Calculated properties

We ran mBEEF on a nanosheet of HfTiS4 and found that its ionization potential (IP) is 6.7 eV. When a (11-20)-oriented surface of CsSrSbBr6 in P312, #149 (film thickness 3.8 Å) is calculated with HSE12 (remark: doubtful: the cells may differ in a second way, such as a distortion that only some of them made, so their differences needn't come from the stated change), the ionization potential (IP) is 7.0 eV. When the (010) surface of HgZn2Se3 in Cc (18.5 Å film) is calculated with DFT (LDA), the ionization potential (IP) is 5.6 eV. We ran r²SCAN+D3(BJ) on a nanosheet of CuSe2Cl in P2_1/c, #14 (N = 5 layers) and found that its ionization potential (IP) is 5.7 eV. We ran PBEsol+U on a (1 0 0)-oriented surface of uranium trioxide in P2_12_12_1, #19 (film thickness 5.2 Å) and found that its ionization potential (IP) is 7.6 eV. We ran DFT-HSE06 on a (1 0 0)-oriented surface of Sr2MnO3Cl in P4/nmm, #129 (film thickness 9.6 Å) and found that its ionization potential (IP) is 4.3 eV. We ran HSE03+SOC on a (10-11)-oriented surface of yttrium scandate in R-3, #148 (film thickness 4.5 Å) and found that its ionization potential (IP) is 4.6 eV. We ran DFT-HSE06 on the (11-20) surface of MgCdTe2 in R3m (11.4 Å film) and found that its ionization potential (IP) is 6.0 eV.